Simulation summary

| crystal | space group | theory | remark | Debye temperature from elastic wave velocities [K] | lab value |
|---|---|---|---|---|---|
| Ga2AlAsSb2 | Imm2 | DFT-PBE | - | 278.5 | - |
| Pb2HfTiO6 | P4mm | DFT-PBEsol | doubtful | 332.1 | - |
| InGaAs2 | Amm2 | DFT-PBE | - | 269.3 | - |
| YScGaN3 | P3m1 | DFT (r2SCAN) | - | 553.5 | - |
| wurtzite AlAs | P63mc | WC | - | 374.4 | AlAs (cubic, F-43m): Debye temperature 417 K (300 K) |
| Mg3PtSe2Te2 | Pmmm | DFT-PBEsol | - | 264.6 | - |
| Fe3Au | Pm-3m | DFT (r2SCAN) | - | 92.85 | - |
| CoNiAl2 | Fm-3m | DFT-PBE | - | 523.4 | - |
| β-HgS | F-43m | PET-OMat-S (machine-learned potential) | - | 173.1 | HgS (phase not stated): Debye temperature 152 K (calorimetric, extrapolated to 0 K) |
| InAl5P3As3 | Cm | GFN1-xTB (tight binding) | - | 324.3 | - |
| BAl2AsSb2 | Cm | MACE-MPA-0 (machine-learned potential) | - | 289.0 | - |
| Ga6AsSb5 | Cm | PET-OMAD-S (machine-learned potential) | - | 245.8 | - |